Q: What does B1WC give for zinc on the mercury site in ordered Mg₀.₇₅Hg₀.₂₅Se [Pmn2₁] (site fraction 1/4)?
A: The theoretical widest band gap in the vicinity of the Fermi level is 2.612 eV and the theoretical HOMO-LUMO gap is 2.612 eV.

Task: estimate the hybrid DFT (HSE06) result for a neutral bismuth-site vacancy (site 2 of 2) in Bi₂Se₃ [P1̄] (30-site supercell).
Answer: theoretical HOMO-LUMO gap 0.000 eV

Task: estimate the HSE12 result for the (1 0 0) surface of BaI₄ [P1̄] (film 11.5 angstroms in thickness) (remark: doubtful: it includes the strain energy of another functional's geometry).
Answer: γ_surf 0.12 J/m^2

Task: estimate the DFT (r2SCAN) result for Ga₅AlPNAs₄ [Cm].
Answer: mixing energy relative to Ga₅AlN₂As₄ and Ga₅AlP₂As₄ in the Cm structure 22.76 meV atom⁻¹